crystal & case & theory & remark & harmonic wavenumber of the guest with the glass held still (7th highest mode) [cm-1] & harmonic wavenumber of the guest with the glass held still (8th highest mode) [cm-1] \\
\hline
amorphous SiO₂ network & one H2O molecule, transition-state structure in the ring of 11 Si and 11 O forming one cell's limiting constriction, whose centre lies 2.18 Å from the nearest atom of the undistorted network, shortest contact 1.71 Å from guest H to host O & r2SCAN+rVV10 & a learned potential made the glass; a lower path may be missing; the top is approximate, as no saddle converged & 240 & 120 \\